Calculated properties

MACE-MPA-0 (machine-learned potential) gives B2 PdAl [Pm-3m] (-0.5% uniaxial strain along [111]) a strain energy of 0.227 meV/atom and an axial stress under uniaxial loading (tensile positive) of -1.018 GPa. PET-OMat-S (machine-learned potential) gives La2Cu3ZnSn4 [#115] ((001) biaxial strain, ε = -0.75%) a strain energy of 0.586 meV/atom and a direction-averaged in-plane stress σip (positive for tension) of -0.571 GPa. optB88-vdW gives W3MoSe6Te2 [#25] ([010], [001] shear strain component = +4.5%) a harmonic mean of the directional hole effective masses of 1.080 mₑ. HSE06 predicts that CaZrPb2O6 [#99] (in the CaTiPb2O6 lattice) has a computed minimum direct band gap of 3.340 eV. WC gives Ni4Ru3Al [#47] ((001) biaxial strain, ε = -1.5%) an average DOS within approximately ±0.2 eV of the Fermi level of 1.156 states/eV per atom. r²SCAN gives Mg5NiIn [#123] ((001) biaxial strain, ε = -1.5%) a (001) out-of-plane strain of 2.279 %. PET-MAD-S 1.6 (machine-learned potential) predicts that Ge3Sn4C3 [#160] has a C11 of 119.9 GPa, a C12 of 57.47 GPa, a C13 of 43.56 GPa, a C33 of 78.48 GPa and a C44 of -5.38 GPa. r²SCAN predicts that ZrW2NbC4 [C2/m] (+2.4% biaxial strain in the (001) plane) (remark: doubtful) has a strain energy of 26.49 meV/atom. PET-OMat-S (machine-learned potential) predicts that Cr3Al4Ga4 [#8] has a lowest optical phonon frequency at Γ (imaginary shown as negative) of 96.80 cm^-1. TM gives MgFe2B2 [#139] (remark: not the ground state) a net magnetic moment μ of 0.48 μ_B/atom. SCAN predicts that ZrNb2Ti3Ge2Si [#38] has an average DOS within approximately ±0.2 eV of the Fermi level of 0.334 states/eV per atom. HSE06 predicts that LaAgPb2Al [#119] has a computed band gap Eg of 0.00 eV.